First-principles data

| formula | symmetry | case | functional | remark | result |
|---|---|---|---|---|---|
| Al5As3Se3 | No. 6 | neutral H in an interstitial position (H_i), 33-atom cell, chemical potentials of the pure elements | HSE06 | doubtful: it includes the strain energy of another functional's geometry | defect formation enthalpy ΔHf 1.6 eV |
| Pb2S3SeSn2(110) surface | No. 99 | 11.7-Å-thick slab | PBEsol | - | surface formation energy 0.2 J m⁻² |
| AuBr2ClRb4 | No. 10 | - | PBEsol | - | mean atomic volume 39 Å3/atom |
| Ga2Si2O7 | P21/c | (010) surface, 9.4 Å film | HSEsol | - | theoretical band-gap energy 4.4 eV |